First-principles data

Compound, Theory, Vertical distance across the interface [Å]
Pt3Sn(111) on Sc2Si2O7(111) (thortveitite structure), r²SCAN+rVV10, 2.33